Simulation summary

Formula; System; Theory; Remark; Result
Ru at the Σ19 (116)[1-10] symmetric tilt grain boundary in bcc Mo; substituting for Mo, 1.63 solute atoms per nm²; PBEsol + Landauer transport; "the same calculation in r2SCAN missed its lab check on pure metals' clean boundaries; may not be converged"; "excess specific resistance relative to the clean boundary -0.018 fΩ m²; resistance-area product 0.802 fΩ m²; mean electron reflectance 50.5 %; Landauer conductance per unit area 0.6296 ×10¹⁵ S/m²"
(21-31) twin boundary in hcp ruthenium containing tantalum impurities; substituted for Ru, areal solute concentration 3.21 atoms/nm²; PBEsol + Landauer transport; "the same calculation in r2SCAN missed its lab check on pure metals' clean boundaries; may not be converged"; "excess specific resistance relative to the clean boundary 0.111 fΩ m²; resistance-area product 0.878 fΩ m²; mean electron reflectance 56.9 %; Landauer conductance per unit area 0.6485 ×10¹⁵ S/m²"
asymmetric 52.2° Σ75 CSL boundary (3 -4 0)/(2 -11 10) decorated with oxygen in RuAl (structure type CsCl); lowest configuration found in the search, areal density 3.0 solute atoms/nm²; PBEsol + Landauer transport; the same calculation in r2SCAN missed its lab check on pure metals' clean boundaries; "excess specific resistance relative to the clean boundary 0.212 fΩ m²; resistance-area product 1.49 fΩ m²; mean electron reflection probability for incidence from the (3 -4 0) grain 67.0 %; mean electron reflection probability for incidence from the (2 -11 10) grain 67.1 %; Landauer conductance per unit area 0.4495 ×10¹⁵ S/m²"
sulfur at a Σ5 coincidence-site-lattice symmetric tilt boundary in fcc Rh, (210) plane and [001] tilt axis; solute in interstitial positions, 6.19 per nm² of boundary area; LAK + Landauer transport; "the same calculation in r2SCAN missed its lab check on pure metals' clean boundaries; the solute changed the boundary's structure; may not be converged"; "excess specific resistance relative to the clean boundary 0.559 fΩ m²; resistance-area product 0.861 fΩ m²; mean electron reflectance 67.2 %; Landauer conductance per unit area 0.7801 ×10¹⁵ S/m²"
sulfur at a Σ7 (321)[-111] symmetrical tilt grain boundary in face-centered cubic iridium; substituted for Ir, areal solute concentration 1.21 atoms/nm²; PBEsol + Landauer transport; "the same calculation in r2SCAN missed its lab check on pure metals' clean boundaries; may not be converged"; "excess specific resistance relative to the clean boundary 0.010 fΩ m²; resistance-area product 0.733 fΩ m²; mean electron reflectance 59.7 %; Landauer conductance per unit area 0.8142 ×10¹⁵ S/m²"
P on the Sc site at the Σ5 (210)[001] symmetric tilt grain boundary of L1_2 Al3Sc; boundary loaded with 2.68 solute atoms per nm²; r²SCAN + Landauer transport; "this method missed its lab check on pure metals' clean boundaries; may not be converged"; "excess specific resistance relative to the clean boundary 0.37 fΩ m²; resistance-area product 1.91 fΩ m²; mean electron reflectance 52.3 %; Landauer conductance per unit area 0.2742 ×10¹⁵ S/m²"
interstitial O at the Σ27 35.4° asymmetric GB (1 -4 1)/(-11 -4 5) in fcc Cu; site ranked 2 of 91 by stability with a machine-learned interatomic potential (1 = most stable), 1.23 solute atoms/nm²; PBEsol + Landauer transport; the same calculation in r2SCAN missed its lab check on pure metals' clean boundaries; "excess specific resistance relative to the clean boundary 0.126 fΩ m²; resistance-area product 0.294 fΩ m²; mean electron reflectance 25.0 %; Landauer conductance per unit area 0.8504 ×10¹⁵ S/m²"
Al substituting for Si at the (110) twin boundary in MnP-type NiSi; 2.94 solute atoms per nm²; r²SCAN + Landauer transport; "this method missed its lab check on pure metals' clean boundaries; may not be converged"; "excess specific resistance relative to the clean boundary 0.1 fΩ m²; resistance-area product 1.27 fΩ m²; mean electron reflectance 43.5 %; Landauer conductance per unit area 0.3420 ×10¹⁵ S/m²"
NiAl (CsCl structure) Σ3 (112)[1-10] STGB containing P substituted for Al; boundary loaded with 4.98 solute atoms per nm²; LAK + Landauer transport; "the same calculation in r2SCAN missed its lab check on pure metals' clean boundaries; may not be converged"; "excess specific resistance relative to the clean boundary 0.283 fΩ m²; resistance-area product 0.589 fΩ m²; mean electron reflectance 38.1 %; Landauer conductance per unit area 0.6460 ×10¹⁵ S/m²"
(131) twin boundary containing interstitial H atoms in TiSi2 (Strukturbericht C54); 1.37 solute atoms per nm², with a the shortest axis and c the longest; r²SCAN + Landauer transport; "this method missed its lab check on pure metals' clean boundaries; may not be converged"; "excess specific resistance relative to the clean boundary 0.020 fΩ m²; resistance-area product 1.97 fΩ m²; mean electron reflectance 55.1 %; Landauer conductance per unit area 0.2803 ×10¹⁵ S/m²"